Calculated properties

At the HSE06 level, H4MnO2Cl2 [#12] (remark: not the ground state) shows a theoretical widest gap near the Fermi level of 5.059 eV, a theoretical gap between filled and empty levels of 5.059 eV and a largest spin moment on one atom of 4.593 μB.

According to r2SCAN, Al5Ni4Ru [#123] has a formation energy of -0.69 eV/atom.

At the HSE06 level, a Sn-on-Si substitution (site 1 of 6) in GeSi6C [#25] (1 out of 48) shows a density of states within about 0.4 eV of the Fermi level of 0.036 states/eV per atom.

At the PBEsol level, ThLi2K2S4 [#12] (remark: doubtful) shows an electron effective mass of 0.90 m_e.